First-principles data

According to DFT-r2SCAN, monoclinic Pd7AgO12 (P2/m) has a bulk elastic modulus of 190 GPa.
According to DFT-r2SCAN, cubic UDyO4 (Fd-3m) has a bulk elastic modulus of 204 GPa.
According to r2SCAN+rVV10, rhombohedral Nb3NiF18 (R-3) has a bulk elastic modulus of 23 GPa.
At the DFT-r2SCAN level, hexagonal TiBe5N4 (P63/mmc) shows a bulk elastic modulus of 228 GPa.
At the DFT-r2SCAN level, tetragonal TiZr2Si2 (P4/mbm) shows a bulk elastic modulus of 140 GPa.
At the DFT-r2SCAN level, monoclinic Au12Ag2Cu19Pd3 (C2/m) shows a bulk elastic modulus of 156 GPa.
At the DFT (LDA) level, triclinic Hg2Ag2SiSe3S2 (P1) shows a bulk elastic modulus of 57 GPa.
According to r2SCAN+U+rVV10, HfV3OF17 (Pc) has a bulk elastic modulus of 23 GPa.
At the r2SCAN+rVV10 level, monoclinic Sn2Ir4BaSb10 (C2/m) shows a bulk elastic modulus of 109 GPa.
According to r2SCAN+rVV10, K2Hf3Pd9As3P4 (Pm) has a bulk elastic modulus of 125 GPa.
At the DFT-r2SCAN level, rhombohedral Hf3Mg4N7 (R3) shows a bulk elastic modulus of 192 GPa.
At the DFT-r2SCAN level, triclinic Al4PdF15 (P-1) shows a bulk elastic modulus of 50 GPa.
At the r2SCAN+U level, rhombohedral NiBaO3 (R-3m) shows a bulk elastic modulus of 105 GPa.
According to r2SCAN+rVV10, triclinic Bi19RhMg19Sr2LiNa18 (P1) has a bulk elastic modulus of 28 GPa.
At the DFT-r2SCAN level, rhombohedral AlGaPt (R-3m) shows a bulk elastic modulus of 139 GPa.
According to DFT-r2SCAN, orthorhombic Ta2TiC3 (Immm) has a bulk elastic modulus of 315 GPa.
At the DFT-r2SCAN level, hexagonal Ga2CuCa2P3 (P-6m2) shows a bulk elastic modulus of 74 GPa.
At the DFT-r2SCAN level, tetragonal BeAu4Cu (P4/mmm) shows a bulk elastic modulus of 152 GPa.
According to DFT-r2SCAN, monoclinic Hf2CuAg2NaO6 (C2/m) has a bulk elastic modulus of 107 GPa.
According to DFT-r2SCAN, triclinic OsHf15O32 (P1) has a bulk elastic modulus of 219 GPa.
According to DFT-r2SCAN, HgBeF4 (I41/amd) has a bulk elastic modulus of 82 GPa.
At the DFT-r2SCAN level, Pd6InBi11 (Cm) shows a bulk elastic modulus of 57 GPa.
According to DFT-PBEsol, hexagonal ZnTm6Sb2 (P-62m) has a bulk elastic modulus of 67 GPa.
At the DFT-r2SCAN level, La2CoOsAl4 (P21/m) shows a bulk elastic modulus of 79 GPa.